{"formula": "inverse perovskite lithium barium fluoride", "xc": "DFT-r2SCAN", "occupied Ba p-band center [eV]": -8.58, "E_min(F p band) − E_max(Ba p band) [eV]": 5.23}